Simulation summary

formula & case & method & remark & ¹⁷O quadrupole coupling constant (C_Q) [MHz] \\
\hline
amorphous InGaZnO4 of low density (4.75 g/cm³) & O atom (bonded to 2 In and 2 Zn; 2.69 Å from the defect) at an O vacancy holding one H (charge -1; as H on metal; the missing O was bonded to 3 In; nearest metals In at 1.6 Å, In at 1.9 Å, In at 2.1 Å, Zn at 3.0 Å and Zn at 3.3 Å) & HSE06 on r2SCAN geometries & such values missed their lab check; a learned potential made the glass; it may ionize in a larger cell; metals trap two of the electrons, and in HSE06 such forms are almost never as stable as charge +1 & -2.25 \\